1. PdNiSb (space group F-43m): MACE-MPA-0 (machine-learned potential) heat of formation -0.21 eV per atom
2. AlPS4 (space group I-4): r²SCAN+D4 heat of formation -0.76 eV per atom
3. GaAl$_2$P$_3$ (space group Immm): PBEsol heat of formation -0.26 eV per atom
4. Ge$_5$Si (space group P2$_1$): PBEsol heat of formation 0.13 eV per atom
5. SrAu2ZnGa (space group I-4m2): vdW-DF-cx heat of formation -0.54 eV per atom
6. Hf$_2$ZrS$_2$Se$_2$Te$_2$ (space group C2/m): SCAN+rVV10 heat of formation -1.40 eV per atom
7. Pd$_2$AuSn$_2$ (space group P3m1): r²SCAN+SOC heat of formation -0.36 eV per atom
8. ordered Ge$_{0.375}$Si$_{0.625}$ (space group I-42m): HSE06 heat of formation 0.01 eV per atom